Computed values

When an O atom (bonded to 1 In and 2 Ga; 2.79 Å from the defect) at an O vacancy (charge +2; the missing O was bonded to 2 Ga and 1 Zn; nearest metals Zn at 2.8 Å, Ga at 3.0 Å, Ga at 3.1 Å, Ga at 3.1 Å and Zn at 3.1 Å) in low-density a-InGaZnO$_{4}$ model with ρ = 5.24 g·cm⁻³ is calculated with HSE06 on r2SCAN geometries (remark: such values missed their lab check; a learned potential made the glass; includes a lasting rearrangement of the glass), the ¹⁷O C_Q is 6.01 MHz.